According to DFT-PBEsol, the point defect K$_{La}$ (next to 8 Co, 6 Ge, 4 La and 4 P) in La$_{2}$Co$_{4}$Ge$_{3}$P (P4mm, no. 99) (substitution level 1/6) has a unit-cell parameter a of 3.958 Å, a unit-cell parameter c of 10.38 Å, a ⟨d$_{NN}$⟩ (dopant site, 22-fold coordination) of 3.393 Å and a relative change in volume per atom of 0.743 %.
At the DFT-r2SCAN level, S substituting for Sb (site 5 of 5) in InGa7As3Sb5 (Pm) (1 in 10) shows a unit-cell parameter a of 6.968 Å, a length of lattice vector b of 4.248 Å, a unit-cell parameter c of 14.56 Å, a ⟨d$_{NN}$⟩ (dopant site, 4-fold coordination) of 2.559 Å and a relative change in volume per atom of -1.037 %.
At the optB88-vdW level, a vanadium-on-Si substitution in wurtzite-stannite Cu$_{2}$CdSiS$_{4}$ (substitution level 1/4) shows a net μ$_{spin}$ per cell of 1 Bohr magnetons and a maximum spin magnetic moment on a single atom of 1.039 Bohr magnetons.
At the r2SCAN+rVV10 level, the point defect Sn$_{Y}$ in thortveitite-type Y$_{2}$Si$_{2}$O$_{7}$ (substitution level 1/6) shows a computed width of the largest electronic gap close to E$_{F}$ of 2.587 eV and a computed ε(lowest unoccupied) − ε(highest occupied) of 0.640 eV.
At the DFT-r2SCAN level, a neutral Te vacancy (site 4 of 5) in Mg2Zn4SeTe5 (P3m1) (36-atom cell, from the pure elements) shows an E$_{f}$ of 3.50 eV.
At the DFT (LDA) level, the point defect B$_{i}^{0}$ in Cu$_{9}$Zn$_{2}$Ge (P4/mmm, no. 123) (relative to the pure elements, supercell of 48 atoms) (remark: doubtful: it includes the strain energy of another functional's geometry) shows an E$_{f}$ of 1.77 eV.
According to r2SCAN+D3(BJ), the point defect Ta$_{i}^{0}$ in HfTaSSe$_{3}$ (P3m1, no. 156) (relative to the pure elements, supercell of 24 atoms) has an E$_{f}$ of 0.33 eV.
According to DFT-HSE06, In$_{2}$AlSb$_{3}$ (001) (Pmmn, no. 59) (10.5 Å thick) (remark: doubtful: it includes the strain energy of another functional's geometry) has a surface energy σ of 0.30 J/m^2.
At the rVV10 level, SbAsO3 (P21/c) shows a computed minimum direct band gap of 3.288 eV.
According to DFT-r2SCAN, the point defect Au$_{i}^{0}$ in Mg$_{4}$AuSn (R$\bar{3}$m, no. 166) (relative to the pure elements, supercell of 24 atoms) has an E$_{f}$ of -0.74 eV.
According to HISS, Pb$_{2}$Sn$_{2}$SeTe$_{3}$ (010) (C2/m, no. 12) (8.9 Å thick) has a valence band maximum below the vacuum level of 4.88 eV.
At the WC level, CaMgZn2Se4 (Amm2) (remark: doubtful: the cell and its end members may not have kept one structure) shows an alloy formation enthalpy from the Cmmm parent compounds MgZnSe$_{2}$ and CaZnSe$_{2}$ of 10.91 meV per atom.
At the DFT-HSE06 level, SrPbPt$_{2}$F$_{12}$ (R$\bar{3}$m, no. 166) shows a heat of formation of -2.18 eV per atom.
At the r2SCAN+D3(BJ)-ATM level, the point defect Cd$_{Bi}$ (next to 3 Bi) in Bi$_{3}$Te$_{2}$S (P$\bar{3}$m1, no. 164) (substitution level 1/18) (remark: doubtful: the moment doesn't fit the electron count, so bands are partly filled on this k-mesh) shows a net μ$_{spin}$ per cell of 0.556 Bohr magnetons and a maximum spin magnetic moment on a single atom of 0.073 Bohr magnetons.
At the DFT-r2SCAN level, Co substituting for Fe (site 1 of 4) in Nb3CrFe8 (Cm) (1 in 24) (remark: doubtful) shows a density of states within about 0.4 eV of the Fermi energy of 0.918 states/eV per atom, a spin polarization near E$_{F}$ of 9.06 %, a net μ$_{spin}$ per cell of 16.11 Bohr magnetons and a maximum spin magnetic moment on a single atom of 3.145 Bohr magnetons.
At the DFT-r2SCAN level, Sc$_{4}$P$_{3}$N (Pm$\bar{3}$m, no. 221) shows a crystal density of 3.470 g/cm³, an average nearest-neighbor distance ⟨d$_{NN}$⟩ of 2.579 Å, a unit-cell parameter a of 5.158 Å, a N–neighbour distance averaged over the 6 closest atoms of 2.579 Å and a P–neighbour distance averaged over the 6 closest atoms of 2.579 Å.
According to PBEsol+DMFT, the point defect Cd$_{Ti}$ (6-fold site) in η-carbide-type Ti$_{4}$Cu$_{2}$O (substitution level 1/16) has a largest paramagnetic-state d-shell local moment at long times of 0.449 Bohr magnetons and a largest instantaneous d-electron local moment of 1.690 Bohr magnetons.
According to PBEsol+DMFT, the point defect Va$_{P}^{0}$ (9-fold site) in NbCoP (P31m, no. 157) (calculated in a cell of 27 atoms) has a largest paramagnetic-state d-shell local moment at long times of 0.188 Bohr magnetons and a largest instantaneous d-electron local moment of 1.726 Bohr magnetons.
According to DFT-HSE06, NiAs-type ScTe has a density of states within about 0.2 eV of the Fermi energy of 0.491 states/eV per atom and an average electron speed at the Fermi level of 4.786 10⁵ m/s.
At the r2SCAN+SOC level, the point defect Li$_{Cu}$ (site 2 of 3) in Ca$_{2}$MgCu$_{4}$Ga$_{3}$ (C222, no. 21) (substitution level 1/12) shows a density of states within about 0.4 eV of the Fermi energy of 0.448 states/eV per atom.
At the DFT-r2SCAN level, Ba4SrCaO6 (C2/m) shows a crystal density of 5.539 g/cm³, an average nearest-neighbor distance ⟨d$_{NN}$⟩ of 2.585 Å, a unit-cell parameter a of 6.556 Å, a length of lattice vector b of 11.49 Å, a unit-cell parameter c of 6.549 Å and a cell angle beta (conventional cell) of 110.0 deg.
According to DFT (LDA), trigonal NaSrRhF6 (P312, No. 149) (remark: doubtful: it includes the strain energy of another functional's geometry) has a heat of formation of -2.78 eV per atom.
According to HSE03, Mg$_{3}$La$_{4}$Co$_{2}$ (110) (P2/m, no. 10) (13.2 Å thick) has an E$_{vac}$ − E$_{F}$ of 2.79 eV.
According to DFT-HSE06, the (11-20) surface of BaZrP2 (R-3m) (3.9 Å film) has a computed minimum direct band gap of 1.737 eV.
According to DFT-PBEsol, the point defect Va$_{P}^{0}$ in YZrPSe (R3m, no. 160) (calculated in a cell of 28 atoms) has a density of states within about 0.4 eV of the Fermi energy of 0.476 states/eV per atom.
At the DFT-PBEsol level, FeCo$_{3}$Ni$_{3}$ (11$\bar{2}$0) (R3m, no. 160) (4.9 Å thick) shows a surface energy σ of 2.76 J/m^2.
According to r2SCAN+D3(BJ)-ATM, a neutral Ga-on-Si antisite in Sc5Ga2Si (Fmmm) (32-atom cell) has a density of states within about 0.4 eV of the Fermi energy of 0.948 states/eV per atom.
According to DFT-PBEsol, Zr$_{5}$NbC$_{5}$ (100) (C2/m, no. 12) (9.8 Å thick) has a density of states within about 0.2 eV of the Fermi energy of 0.474 states/eV per atom.
At the MACE-MPA-0 (machine-learned potential) level, Ca$_{2}$LaSbO$_{6}$ (001) (P2$_{1}$/c, no. 14) (12.3 Å thick) (remark: doubtful: the cells may differ in a second way, such as a distortion that only some of them made, so their differences needn't come from the stated change) shows a surface energy σ of 1.34 J/m^2.
At the DFT-PBEsol level, I substituting for Te in Cu3NbS2Te2 (Cmm2) (1 in 8) (remark: doubtful) shows a substitutional energy of 0.81 eV.
At the DFT-HSE06 level, Hf$_{3}$Ni$_{2}$Si$_{2}$Ge$_{2}$ (Cm, no. 8) shows a density of states within about 0.4 eV of the Fermi energy of 0.281 states/eV per atom and an alloy formation enthalpy from the C2/m parent compounds Hf$_{3}$Ni$_{2}$Si$_{4}$ and Hf$_{3}$Ni$_{2}$Ge$_{4}$ of 9.531 meV per atom.
At the DFT-PBEsol level, the (001) surface of WNi8 (I4/mmm) (7.1 Å film) shows an E$_{vac}$ − E$_{F}$ of 5.01 eV.